* AgCu2Ti (F-43m): DFT-PBE density of states within about 0.2 eV of the Fermi level 0.873 states/eV per atom, mean Fermi velocity 3.045 10⁵ m/s
* Th2Ga (I4/mcm): r2SCAN+SOC formation energy -0.43 eV/atom
* Sr6Ru2ZnO12 (C2/m), under biaxial strain of +1.5% in the (001) plane: DFT-PBE longest distance from Zn to its first shell of neighbours 2.128 Å, strain normal to the (001) plane -1.190 %
* ordered HfSSe0.5Te0.5 (P3m1): SevenNet-l3i5 (machine-learned potential) (remark: doubtful: it includes the strain energy of another functional's geometry) formation energy -1.22 eV/atom